First-principles data

## 1L MoS$_{2}$ with 8.6 O_S substitutions per nm², recoil ejection of Mo from the surface, surface-normal outward recoil, Mo with 3 Mo-S / 3 Mo-O bonds to the surface, 1.63 Å below the topmost atom, lateral cell 1.40 nm², 0 K
r2SCAN meta-GGA results
remark: on a coarse k-mesh that may miss the band edges
theoretical slab E$_{g}$ before the momentum kick: 1.07 eV

## Si$_{0.5}$Ge$_{0.5}$(100)-(2 × 1) with singly H-capped dimer atoms and 1.6 × 10¹⁴ cm⁻² of added O, recoil ejection of SiO2 from the surface, kick along the outward normal to the group SiO2 as a whole with ligands that it shared with its neighbours, which has 1 Si-Si, 1 Si-Ge and 2 O-Si bonds to the surface and whose Si lies 2.70 Å below the highest atom, 1.22 nm² cell at 0 K
r2SCAN meta-GGA results
remark: on a coarse k-mesh that may miss the band edges
theoretical slab E$_{g}$ before the momentum kick: 1.80 eV

## (100) germanium substrate, originally bare with buckled dimers in a p(2×2) pattern, that has taken up 0.8 × 10¹⁴ HF/cm², recoil ejection of H from the surface, T = 0 K, cell area A = 1.28 nm², outward recoil ⊥ surface, H bound to 1 surface Ge, height −0.14 Å relative to the topmost atom
r2SCAN meta-GGA results
remark: on a coarse k-mesh that may miss the band edges
theoretical slab E$_{g}$ before the momentum kick: 0.60 eV

## Si(100)-(2×1), with one H on each dimer atom, then modified (added HCl: 5.1 per nm²), recoil ejection of SiH3 from the surface, kick along the outward normal to the group SiH3 as a whole, which has 1 Si-Si bond to the surface and whose Si lies 2.39 Å below the highest atom, 1.18 nm² cell at 0 K
r2SCAN meta-GGA results
remark: on a coarse k-mesh that may miss the band edges
theoretical slab E$_{g}$ before the momentum kick: 1.92 eV

## reconstructed amorphous InGaZnO$_{4}$ with OH, plus 0.9 HF per nm², recoil ejection of GaF from the surface, entire GaF fragment knocked perpendicularly away from the surface, initially held by 4 Ga–O bonds with its Ga atom 1.70 Å lower than the highest atom, lateral cell area 1.16 nm², 0 K
r2SCAN meta-GGA results
remark: a learned potential made the glass; on a coarse k-mesh that may miss the band edges
theoretical slab E$_{g}$ before the momentum kick: 2.23 eV

## initially unterminated α-Al$_{2}$O$_{3}$(0001) carrying O-to-2 F replacements at 2.9 per nm², recoil ejection of F from the surface, outward normal impulse on the fluorine atom, bound to the surface via 2 aluminum neighbors and recessed 0.32 Å from the highest atom, 1.37 nm² simulation cell at 0 K
r2SCAN meta-GGA results
remark: on a coarse k-mesh that may miss the band edges
theoretical slab E$_{g}$ before the momentum kick: 5.45 eV

## BaTiO$_{3}$ (P4mm), (100) surface plane, tetragonal perovskite structure, 15.9 Å slab, relaxed in the 1×1 cell, cut between atomic planes 1.99 Å apart, with Ti and O outermost on one side and Ba and O on the other
r2SCAN meta-GGA results
remark: in r2SCAN the structure is unstable, or nearly so, even before it's strained; may depend on the slab's thickness; on a k-mesh that may miss the band edges
theoretical electronic gap of the slab including its surface bands: 1.68 eV